First-principles data

Within r2SCAN+rVV10, AgSe$_4$ in P2$_1$/c is found to have an electron occupation of the 4d subshell per silver atom of 9.7, an Ag 4d-band center vs. E$_F$ (occupied states) of -4.33 eV, an electron occupation of the 4p subshell per selenium atom of 4.2 and a Se 4p-band center vs. E$_F$ (occupied states) of -3.35 eV.

Within r2SCAN meta-GGA, AlGaZn$_2$Y$_4$ in R$\bar{3}$m is found to have a single-crystal elastic constant C11 of 137 GPa, a single-crystal elastic constant C12 of 40.0 GPa, a single-crystal elastic constant C13 of 27.5 GPa, a single-crystal elastic constant C33 of 149 GPa, a single-crystal elastic constant C44 of 38.9 GPa and a single-crystal elastic constant C14 of -15.8 GPa.

C17H14N4OS in P-1 was studied in r2SCAN with spin–orbit coupling, where its magnitude of the valence-band spin splitting equals 0.00 meV, its valence-band spin-splitting strength α$_v$ equals 0.00 eV Å, its spin-splitting energy ΔE (CB) equals 0.00 meV and its SOC-induced spin-splitting parameter α (conduction band) equals 0.00 eV Å.

Within r2SCAN meta-GGA, InRh$_3$Nb$_2$ in P4/mmm is found to have a mean Bader effective charge Q$_B$ of Nb of 1.13 e, a mean Bader effective charge Q$_B$ of Rh of -0.93 e and a mean Bader effective charge Q$_B$ of In of 0.54 e.

Within r2SCAN meta-GGA, Al$_5$Mn in P6$_3$22 is found to have a maximum local spin magnetic moment μ$_{spin}$ within a sphere of 2.98 Bohr magnetons and an altermagnetic stabilisation energy, min E$_{other}$ − min E$_{AM}$ of -54 meV per magnetic atom.

Within r2SCAN+rVV10, Pb$_3$Cs$_2$Br$_8$ in C2/m is found to have an E$_f$ of -1.34 eV/atom.

Within HSE06 hybrid DFT, Na4Tl3CoO8 in R-3m is found to have a calculated bandgap of 2.25 eV.

Pd$_5$Zr$_2$Hf in Pbam was studied in r2SCAN meta-GGA, where its ρλ along the worst axis equals 21.2 ×10⁻¹⁶ Ω m².

Within r2SCAN meta-GGA, Ga$_2$Co$_5$Ti in I4/mmm is found to have a net spin moment of 0.87 μB/atom.

MnBiFrCl$_6$ in P312 was studied in r2SCAN+U+rVV10, where its site-projected magnetic moment of Mn equals 4.50 Bohr magnetons.

In$_2$Ir$_2$Sr$_3$ in Pbcm was studied in r2SCAN meta-GGA, where its ρλ along the worst axis equals 66.9 ×10⁻¹⁶ Ω m².

Within r2SCAN meta-GGA, Pt$_2$Pd$_8$Sb in C2/m is found to have a principal component of the electric field gradient at the antimony site of -2.12 ×10²¹ V/m², an EFG asymmetry parameter η at the Sb site of 0.76, a magnitude of the Sb quadrupole coupling constant of 27.8 MHz and a highest nuclear quadrupole resonance frequency of antimony of 7.65 MHz.